Calculated properties

- trigonal In₂AgCsBr₈ (P3̄, No. 147): r2SCAN+rVV10 calculated band gap 2.4 eV
- Cs2KEuF6 (Fm-3m): HSE06 calculated band gap 5.3 eV